When the reaction Rh(MeCp)* → Rh* + (MeCp)* on Rh(111) is calculated with optB88-vdW//rev-vdW-DF2 (remark: this method puts whole depositions too far uphill), the ΔrE for separately adsorbed species is 0.24 eV.

We ran r²SCAN+rVV10 on Nb-site Mo at the (112̄0) 180° domain boundary in R3c LiNbO₃ (the Y wall, charge +1, defect at (0, 0, 0) of the non-polar parent's rhombohedral cell, one defect per 82 Å² of wall) (remark: not checked against measurements; uncorrected for its images' field, which can attract the wall) and found that its defect–domain-wall binding energy (positive = attractive) is -0.025 eV and its abs(E_domain 1 − E_domain 2) of the defect is 0.000 eV.

When Pd substituting for Ni at the (112) antiphase boundary in nickel monoaluminide (NiAl) (space group Pm3̄m) (with a shift of 1/2[11-1]) is calculated with DFT (r2SCAN) (remark: not checked against measurements), the segregation energy at the site closest to the fault plane (negative = bound) is -0.307 eV.

We ran rev-vdW-DF2 on *CH₂CHC → *CHCHC + *H on C54-TiSi₂(111) (Si-terminated) (remark: not checked against measurements) and found that its ΔrE for separately adsorbed species is 0.00 eV.

When atomic C adsorbed on Si-terminated RhSi(011) (MnP structure type, axes b < a < c) (1.58 nm² cell) is calculated with rev-vdW-DF2 (remark: not checked against measurements; the surface itself rearranges), the E_f per adsorbate at 10.1 nm⁻² (average, referenced to CH₄(g) and H₂(g)) is 2.98 eV.

When the elementary step cyclo[C(CH₃)CH₂CH₂CH₂CH₂]* → cyclo[C(CH₃)CH₂CH₂CH₂CH]* + H* on the Ir(111) surface is calculated with harmonic transition-state theory on optB88-vdW//rev-vdW-DF2 (remark: the same calculation in rev-vdW-DF2 missed its lab check on barriers), the log10 of the forward rate coefficient in s⁻¹ at 200 °C is 9.0, the log10 of the forward rate coefficient in s⁻¹ at 300 °C is 9.7, the log10 of the forward rate coefficient in s⁻¹ at 400 °C is 10.2 and the base-10 logarithm of the per-site reverse rate constant in s⁻¹ at 300 °C and unit coverages is 5.8.

When polar orthorhombic HfO₂ (space group 29) with cation-site Sr at 3.12% and compensating O vacancies on 1.56% of the O sublattice ((111) film at -1% biaxial strain, one quasi-random Hf31SrO63 cell, lowest unconstrained path found for polarization reversal in 32 formula units) is calculated with r²SCAN+rVV10, the volume per cation at the transition state is 33.31 Å3 and the calculated electronic band gap (at the transition state) is 4.30 eV.

We ran HSE06-D3(BJ)//r²SCAN+rVV10 on the reaction CH(CH3)2* → H* + C3H6(g) (β-hydride elimination; the group's β H atom goes to a surface Si atom that is two bonds from its site) at the two atoms of one dimer (Si-CH(CH3)2 and Si-H) on otherwise clean Si(001)-2×1 (2.36 nm² cell) (remark: not checked against measurements; a state with two lone dangling bonds may have a lower, spin-polarized form) and found that its reaction energy to the separated products is 1.97 eV, its reaction energy ΔE before by-product desorption, products adsorbed is 1.17 eV and its desorption energy E_des (gaseous product) is 0.80 eV.

We ran LAK on r²SCAN geometries on an O atom (bonded to 2 In, 1 Ga and 1 Zn at 1.95 to 2.24 Å) in In-Ga-Zn oxide (amorphous, 1:3:6 metal atomic ratio) (defect-free, quenched sample 4) (remark: such values missed their lab check; a learned potential made the glass) and found that its C_Q (e²qQ/h) of ¹⁷O is 2.22 MHz.

We ran DFT (r2SCAN) on substitutional Fe on the W site at the maximum of the generalized stacking fault energy (GSFE) curve for 1/2[111̄] slip on the (112) plane in tungsten (W) (space group Im3̄m) and found that its Bader charge of Fe at the site nearest the fault plane is -0.03 e, its d_min(Fe–X) at the site nearest the fault plane, X = any neighboring atom is 2.647 Å, its iron Bader net charge away from the fault (bulk-like site) is 0.11 e, its shortest bond length of Fe in the bulk-like region away from the fault is 2.729 Å and its V_rel (far from the fault) is -3.0 Å3.

We ran RPBE on diffusion of the Cu self-interstitial along the metastable form of the Σ5 (310)[001] symmetric tilt grain boundary in θ-CuAl2 (remark: not checked against measurements; metastable, as the host can rebuild around the defect) and found that its barrier height for diffusive migration along [001] is 0.12 eV.

We ran PBE0-D3(BJ)//ωB97X-D3(BJ) on gaseous IrF(CO)2 (name: dicarbonylfluoroiridium) (remark: not checked against measurements) and found that its vertical ionization energy is 9.79 eV, its first adiabatic ionization energy is 9.61 eV, its vertical EA is 1.33 eV, its adiabatic electron affinity Eea is 1.85 eV and its VDE (anion) is 2.44 eV.